amorphous InGaZnO4, O atom (neighbours Ga at 1.91 Å (which has 5 O), In at 2.11 Å (5 O), In at 2.15 Å (6 O); 2.41 Å from the defect) at an O vacancy (charge 0; the missing O was bonded to 1 In and 3 Ga; nearest metals Ga at 1.8 Å, Ga at 2.3 Å, Ga at 2.3 Å, In at 2.4 Å and Ga at 3.6 Å) by HSE06 ΔSCF on r²SCAN geometries (remark: not checked against measurements; a learned potential made the glass; it may ionize in a larger cell) -> core-level O 1s binding-energy shift (relative to its element's mean in the defect-free film) -0.56 eV
germanium (Ge), substitutional nitrogen complexed with the oxygen interstitial, at the measured lattice, charge -1, atom: O with 2 Ge at 1.77 to 1.81 Å, part of the defect by PBEsol ΔSCF on r²SCAN geometries (remark: such values missed their lab check; one k-point can split like atoms by about 0.3 eV) -> core-level O 1s binding-energy shift (relative to interstitial O at charge 0) 0.01 eV
amorphous Al2O3 film with TiN(001) top and bottom electrodes, O atom (bonded to 3 Al at 1.76 to 1.92 Å; 4.1 Å into the amorphous Al2O3 from the electrode's outer plane) in a stack by LAK ΔSCF on r²SCAN geometries (remark: atoms' shifts narrowly missed their lab check; one small model of the interface; the stack has a lower, rebuilt form; the shift's zero is unsure by a few tenths of an eV) -> core-level O 1s binding-energy shift (relative to the mean line 3 to 5.5 Å from the metal in the amorphous Al2O3) -0.49 eV
monoclinic zirconia, gallium dopant on a zirconium site complexed with an oxygen vacancy, charge -1, on the O site with 3 Zr at 2.05 to 2.16 Å, atom: O with 1 Ga at 2.08 Å and 3 Zr at 2.20 to 2.27 Å, 2.1 Å from the defect by PBEsol ΔSCF on r²SCAN geometries (remark: such values missed their lab check) -> core-level O 1s binding-energy shift (relative to the same site in the perfect crystal) -0.39 eV, core-level O 1s binding-energy shift (relative to the mean over O's sites in the perfect crystal) -0.17 eV